Calculations on a (010)-oriented surface of ordered Ta₀.₅Nb₀.₅WSi₄ [Cmm2, No. 35] (8.0 Å film) with GGA-PBEsol yield a mean distance to the nearest neighbour of 2.530 Å, a distance between the film's outermost nuclei of 6.422 Å and a shortest distance between two atoms of 2.512 Å.
Calculations on a (0001)-oriented surface of Al₃Cu₂ [P-3m1, No. 164] (15.2 Å film) with GGA-PBE yield a work function of 4.29 eV.
With PET-OMAD-S+D3(BJ) (machine-learned potential), we obtain for ordered Mg₀.₃₇₅Zn₀.₅Cd₀.₁₂₅S [Pm, No. 6] a transverse speed of sound in a polycrystal of 2.471 km/s and an elastic Debye temperature of 302.6 K.
With GGA-PBE, we obtain for the (100) surface of beta-Ga2O3 [C2/m] (12.1 Å film) an ionization energy of 7.04 eV.
With GGA-PBEsol, we obtain for a two-dimensional crystal of WS₂ a lattice constant a of 3.146 Å and a height between the outermost atoms of 3.134 Å.
Calculations on Fe₂LaBaO₆ [Fm-3m, No. 225] with r²SCAN (remark: doubtful) yield a bulk modulus of 158 GPa.
Calculations on a (10-10)-oriented surface of B4 MgO (11.4 Å film) with r²SCAN yield an ionization energy of 5.63 eV. Experimentally, MgO (Fm-3m) has an ionisation energy of 6.7 eV (MIES).
Calculations on a two-dimensional crystal of SnVS₄ [P2/m, No. 10] (3 layers) with r²SCAN yield a net magnetic moment of 0.15 μB/atom.